Simulation summary

When Pt4Si3TiY2 (P-4m2, no. 115) is calculated with DFT (r2SCAN), the volume per atom is 17.6 A^3/atom. We ran r2SCAN+rVV10 shifted to the HSE06 gap on C26H36NiO4P2 (P-1, no. 2) and found that its n(589 nm) at 37° from the b axis is 1.62, its refractive index n for 589 nm light polarised at 4° to the c axis is 1.82 and its principal refractive index at 589 nm (19° from a) is 1.87.